DFT results

Within rev-vdW-DF2 on r²SCAN+rVV10 geometries, the reaction Si-O + HBr → Si-Br + H-O of one molecule with one Si-O bond in amorphous-phase Si$_{2}$N$_{2}$O (at one 1.62 Å bond picked for a low transition state, with the attacked Si bonded to 2 O and 2 N, and the leaving O to 2 Si at an angle of 120° to the bond) (remark: not checked against measurements; a learned potential made the glass) is found to have an insertion energy of the intact molecule from the gas phase to a site beside the bond in the empty glass of 0.48 eV.
the aqueous cleavage of the Si-Ge bond of Si(GeH3)3-GeH3 (a cluster model of SiGe) by OH⁻ (3 further explicit waters, etchant at 1 mol/L, associative path) was studied in r²SCAN-D4/SMD//B3LYP-D4 (remark: this method missed its lab check; ωB97M-V's barriers for Ge and SiGe are far above those from measured etch rates), where its overall free-energy barrier ΔG‡ (25 °C, largest climb from the reactants or any earlier minimum) equals 63.7 kJ mol⁻¹ and its log10 of the pseudo-first-order Eyring rate constant per bond in s⁻¹ at 25 °C and 1 mol/L etchant equals 1.6.